DFT results

Task: estimate the HSEsol result for the (100) surface of NaIO3 in Pnma (6.4 Å film).
Answer: theoretical VBM–CBM gap 5.2 eV

Task: estimate the DFT (PBEsol) result for a BeZn₂STe₂(101̄0) slab in P6₃mc, #186 (film 6.9 angstroms in thickness).
Answer: theoretical VBM–CBM gap 1.5 eV

Task: estimate the MS-PBEl result for a CaLa₂Ni₂(110) slab in Cmmm, #65 (film 12.1 angstroms in thickness).
Answer: theoretical VBM–CBM gap 0.0 eV

Task: estimate the r2SCAN+rVV10+SOC result for Hf4GeSi in P4/mcc.
Answer: theoretical VBM–CBM gap 0.0 eV